Calculated properties

[DFT (r2SCAN)] amorphous InGaZnO4 of low density (5.24 g/cm³), In atom (bonded to 5 O; 3.84 Å from the defect) at interstitial H (charge +1; as a hydroxyl; nearest metals Zn at 2.7 Å, Zn at 2.7 Å, Zn at 2.7 Å, Zn at 3.5 Å and In at 3.8 Å) (remark: such values missed their lab check, which had only other elements; a learned potential made the glass): quadrupole coupling C_Q of ¹¹⁵In = 221 MHz, field-gradient asymmetry η = 0.74